a-HfO₂ with an OH site density of 6.7 sites/nm², reaction [C7H5O2]* + HfCl4 → Cl* + [C7H5O2]HfCl3* at a full inhibitor layer of benzoic acid (bound by PhCOOH + OH* → C7H5O2* + H2O; 5.0 per nm²), less one molecule per cell,, 1.19 nm² cell, gas at 10 Pa by transition-state theory on r²SCAN+rVV10 (remark: not checked against measurements; an unconfirmed saddle; in the adsorbed product the ligand only bridges to the surface; one patch of a glass that a learned potential made; other bonds change too; the product can fall back, so it assumes a further step that takes 1 s; with estimated vibrations) -> log10 of the site-normalised net rate (s⁻¹) at 150 °C, parallel reactions not considered -10.3, log10 of the site-normalised net rate (s⁻¹) at 250 °C, parallel reactions not considered -10.9, log10 of the site-normalised net rate (s⁻¹) at 350 °C, parallel reactions not considered -11.3